First-principles data

crystal, symmetry, functional, result
Sr2CoPd3Ga4, P-4m2, PBEsol+SOC, "density of states within about 0.2 eV of the Fermi level 0.562 states/eV per atom; largest spin moment on one atom 0.111 μB; largest orbital moment on one atom, in size 0.005 μB"
D022 NbNi3, -, DFT (r2SCAN), density of states within about 0.2 eV of the Fermi level 0.393 states/eV per atom; mean Fermi velocity 4.245 10⁵ m/s